Calculated properties

Crystal & Symmetry & System & experiment & Functional & Result \\
\hline
La2Ir3AgGa4 & P-4m2 & neutral Ir interstitial, 30-atom cell & - & DFT-r2SCAN & density of states within about 0.4 eV of the Fermi energy 0.547 states/eV per atom \\
SrTiP2O8 & C2/c & - & SrTiP2O8 (phase not stated): optical gap = 3.6 eV (UV absorption edge, UV-Vis absorption) & revPBE0 & calculated widest gap in the density of states around E_F 5.346 eV; calculated occupied-unoccupied gap 5.346 eV \\
cadmium mercury sulfide (Cd2HgS3) & Cmc21 & - & - & DFT-HSE06 & V/N 25.7 Å^3/atom \\
intermetallic Y4Au5In & P4/mmm & - & - & DFT-HSE06 & density of states within about 0.4 eV of the Fermi energy 0.459 states/eV per atom \\